Compound & Case & Functional & Remark & ΔEr of re-attaching the weakest-held molecule [eV] \\
\hline
SiOCH model surface of methylated a-SiO2 (2.8 Si-CH3/nm², 1.4 OH/nm²) & full inhibitor layer of aniline (bound by aniline → C6H6N* + H*, opening a bond of the surface), supercell area 1.45 nm², surface density 4.1 molecules per nm² & r2SCAN+rVV10 & this method missed its lab check on layers' densities and losses; one patch of a glass that a learned potential made; sensitive to the site; the layer with a gap isn't in its best packing; the slab may have a lower form; this layer may not form & -0.53 \\